Calculated properties

- perovskite KNbO3, (110) film at 0% biaxial strain, space group R3m: r2SCAN+rVV10 (remark: not checked against measurements; one mode may be slightly unstable) average bond length dav of K 2.828 Å, shortest bond distance involving potassium 2.754 Å, ECN of K 11.8, greatest distance of any K atom from its ideal site 0.10 Å, average bond length dav of Nb 1.969 Å, shortest bond distance involving niobium 1.897 Å
- perovskite cell of 8 KTaO3 units with 4 of its potassium atoms replaced by sodium, one quasi-random cell, stress-free, space group Pmm2: r2SCAN+rVV10 (remark: not checked against measurements; functionals give different space groups) average bond length dav of K 2.791 Å, shortest bond distance involving potassium 2.670 Å, ECN of K 11.6, greatest distance of any K atom from its ideal site 0.00 Å, average bond length dav of Na 2.728 Å, shortest bond distance involving sodium 2.579 Å